At the PBEsol+DMFT level, Cu1 Hf3 Ru2 in P4/mmm, #123 shows a largest screened d-shell local moment in the paramagnetic phase of 0.051 μ_B, a largest instantaneous d-shell magnetic moment of 1.460 μ_B and a quasiparticle mass enhancement of 1.023.

According to PBEsol+DMFT, Mn3Co4Ge in I4/mmm (+0.8% biaxial strain in the (100) plane) has a largest screened d-shell local moment in the paramagnetic phase of 3.386 μ_B and a largest instantaneous d-shell magnetic moment of 3.574 μ_B.

At the PBEsol+DMFT level, TaWTi2Si4 in Pmm2 shows a largest screened d-shell local moment in the paramagnetic phase of 0.124 μ_B, a largest instantaneous d-shell magnetic moment of 1.653 μ_B and a quasiparticle mass enhancement of 1.085.

At the PBEsol+DMFT level, N5 Ti2 W3 in P-6m2, #187 shows a largest screened d-shell local moment in the paramagnetic phase of 0.039 μ_B, a largest instantaneous d-shell magnetic moment of 1.460 μ_B and a quasiparticle mass enhancement of 1.056.

At the PBEsol+DMFT level, L10 FePt in P4/mmm, #123 (P = 3 GPa) shows a largest screened d-shell local moment in the paramagnetic phase of 2.632 μ_B and a largest instantaneous d-shell magnetic moment of 2.847 μ_B.

According to PBEsol+DMFT, Co2 Ge1 S4 in I-42m, #121 has a largest screened d-shell local moment in the paramagnetic phase of 2.735 μ_B and a largest instantaneous d-shell magnetic moment of 2.794 μ_B.

At the PBEsol+DMFT level, Ni3 Rh2 in Immm, #71 (-1.5% (100) biaxial strain) shows a largest screened d-shell local moment in the paramagnetic phase of 0.244 μ_B, a largest instantaneous d-shell magnetic moment of 1.260 μ_B and a quasiparticle mass enhancement of 1.628.

At the PBEsol+DMFT level, Au1 V1 in P4/nmm, #129 (at the lattice parameters of TiAu) shows a largest screened d-shell local moment in the paramagnetic phase of 1.136 μ_B, a largest instantaneous d-shell magnetic moment of 2.264 μ_B and a quasiparticle mass enhancement of 2.261.

According to PBEsol+DMFT, K2TiH6 in P-62m (on the lattice of K2HfH6) has a largest screened d-shell local moment in the paramagnetic phase of 0.000 μ_B and a largest instantaneous d-shell magnetic moment of 1.560 μ_B.

At the PBEsol+DMFT level, C2 N4 Ti3 V3 in P3m1, #156 shows a largest screened d-shell local moment in the paramagnetic phase of 1.016 μ_B, a largest instantaneous d-shell magnetic moment of 2.035 μ_B and a quasiparticle mass enhancement of 1.638.

At the PBEsol+DMFT level, 3R-MoSe2 (-0.75% uniaxial strain parallel to [11-20]) shows a largest screened d-shell local moment in the paramagnetic phase of 0.039 μ_B and a largest instantaneous d-shell magnetic moment of 1.753 μ_B.

At the PBEsol+DMFT level, La2 Ni1 O2 in I4/mmm, #139 (remark: doubtful: the cell's symmetry or starting geometry may have kept it from a lower structure) shows a largest screened d-shell local moment in the paramagnetic phase of 0.752 μ_B, a largest instantaneous d-shell magnetic moment of 1.069 μ_B and a quasiparticle mass enhancement of 4.763.

At the PBEsol+DMFT level, In1 Pd1 Pt1 Sc1 in F-43m, #216 shows a largest screened d-shell local moment in the paramagnetic phase of 0.000 μ_B, a largest instantaneous d-shell magnetic moment of 0.697 μ_B and a quasiparticle mass enhancement of 1.006.

At the PBEsol+DMFT level, B11 TiAu (applied [110]–[001] shear of +3.38%) shows a largest screened d-shell local moment in the paramagnetic phase of 0.129 μ_B, a largest instantaneous d-shell magnetic moment of 1.657 μ_B and a quasiparticle mass enhancement of 1.151.

According to PBEsol+DMFT, Al3 Fe5 in Im-3m, #229 has a largest screened d-shell local moment in the paramagnetic phase of 2.329 μ_B and a largest instantaneous d-shell magnetic moment of 2.619 μ_B.

At the PBEsol+DMFT level, Hf2 S1 Se5 V1 in P3m1, #156 shows a largest screened d-shell local moment in the paramagnetic phase of 1.054 μ_B, a largest instantaneous d-shell magnetic moment of 2.013 μ_B and a quasiparticle mass enhancement of 1.963.

At the PBEsol+DMFT level, Ag3 Bi6 Ni2 Pt1 in R-3, #148 (-0.5% (0001) biaxial strain) shows a largest screened d-shell local moment in the paramagnetic phase of 0.043 μ_B, a largest instantaneous d-shell magnetic moment of 0.955 μ_B and a quasiparticle mass enhancement of 1.097.

At the PBEsol+DMFT level, Fe1 In1 Rh2 in P4/mmm, #123 shows a largest screened d-shell local moment in the paramagnetic phase of 3.007 μ_B and a largest instantaneous d-shell magnetic moment of 3.132 μ_B.

At the PBEsol+DMFT level, Al3 C1 Co8 in P422, #89 (at the lattice parameters of W8Al3C) shows a largest screened d-shell local moment in the paramagnetic phase of 1.056 μ_B, a largest instantaneous d-shell magnetic moment of 1.686 μ_B and a quasiparticle mass enhancement of 3.134.

At the PBEsol+DMFT level, Ga2 Ni2 Si1 in P-3m1, #164 shows a largest screened d-shell local moment in the paramagnetic phase of 0.021 μ_B, a largest instantaneous d-shell magnetic moment of 0.964 μ_B and a quasiparticle mass enhancement of 1.098.

According to PBEsol+DMFT, Fe1 Pd1 in I41/amd, #141 has a largest screened d-shell local moment in the paramagnetic phase of 2.768 μ_B and a largest instantaneous d-shell magnetic moment of 2.908 μ_B.

According to PBEsol+DMFT, L12 Pd3Sn has a largest screened d-shell local moment in the paramagnetic phase of 0.005 μ_B, a largest instantaneous d-shell magnetic moment of 0.673 μ_B and a quasiparticle mass enhancement of 1.026.

According to PBEsol+DMFT, Cu3Au-type Ni3In has a largest screened d-shell local moment in the paramagnetic phase of 0.199 μ_B, a largest instantaneous d-shell magnetic moment of 1.000 μ_B and a quasiparticle mass enhancement of 1.908.

At the PBEsol+DMFT level, RhB in I41md shows a largest screened d-shell local moment in the paramagnetic phase of 0.000 μ_B, a largest instantaneous d-shell magnetic moment of 1.276 μ_B and a quasiparticle mass enhancement of 1.073.

According to PBEsol+DMFT, MoAl5 in P-62m has a largest screened d-shell local moment in the paramagnetic phase of 0.192 μ_B, a largest instantaneous d-shell magnetic moment of 1.728 μ_B and a quasiparticle mass enhancement of 1.089.

At the PBEsol+DMFT level, Co1 Fe1 Si2 in C2/m, #12 shows a largest screened d-shell local moment in the paramagnetic phase of 0.425 μ_B, a largest instantaneous d-shell magnetic moment of 1.615 μ_B and a quasiparticle mass enhancement of 1.604.

At the PBEsol+DMFT level, Ba2 O6 Ru1 Zn1 in Fm-3m, #225 (-2% uniaxial strain parallel to [111]) (remark: not the ground state) shows a largest screened d-shell local moment in the paramagnetic phase of 1.354 μ_B, a largest instantaneous d-shell magnetic moment of 2.063 μ_B and a quasiparticle mass enhancement of 2.062.

According to PBEsol+DMFT, Cu1 O2 Sr1 in P4/mmm, #123 (at the lattice parameters of CaCuO2) has a largest screened d-shell local moment in the paramagnetic phase of 0.176 μ_B, a largest instantaneous d-shell magnetic moment of 0.761 μ_B and a quasiparticle mass enhancement of 1.699.

At the PBEsol+DMFT level, Mo1 S1 Se1 in P21/m, #11 (at the lattice parameters of SnSSe) shows a largest screened d-shell local moment in the paramagnetic phase of 1.292 μ_B and a largest instantaneous d-shell magnetic moment of 2.158 μ_B.

According to PBEsol+DMFT, ThCr2Si2-type LaCo2P2 in I4/mmm has a largest screened d-shell local moment in the paramagnetic phase of 0.348 μ_B, a largest instantaneous d-shell magnetic moment of 1.411 μ_B and a quasiparticle mass enhancement of 1.568.

According to PBEsol+DMFT, W3Mo in P4/mmm has a largest screened d-shell local moment in the paramagnetic phase of 0.078 μ_B, a largest instantaneous d-shell magnetic moment of 1.713 μ_B and a quasiparticle mass enhancement of 1.028.

At the PBEsol+DMFT level, Ag1 Al3 Ni1 Pt1 in P4mm, #99 (at the lattice parameters of PtNiCuAl3) shows a largest screened d-shell local moment in the paramagnetic phase of 0.000 μ_B, a largest instantaneous d-shell magnetic moment of 0.900 μ_B and a quasiparticle mass enhancement of 1.038.